DFT results

[r²SCAN] Ga2S2Te in No. 109, Mn replacing Ga, 1 out of 12: M_tot per cell = 3.99 μ_B, maximum local spin moment = 4.141 μ_B
[r²SCAN] Ga6P5Sb in No. 156, Sn replacing Ga (site 2 of 6), 1 out of 24 (remark: doubtful: the moment doesn't fit the electron count, so bands are partly filled on this k-mesh): M_tot per cell = 0.555 μ_B, maximum local spin moment = 0.050 μ_B
[HSE03] Mo3VS3Se5 in No. 156, Al replacing Mo (site 1 of 3), 1 out of 9: M_tot per cell = 5.824 μ_B, maximum local spin moment = 1.200 μ_B
[r2SCAN+D3(BJ)-ATM] rhombohedral beta-CuCNS, Se replacing Cu, 1 out of 16 (remark: doubtful): M_tot per cell = 0.499 μ_B, maximum local spin moment = 0.021 μ_B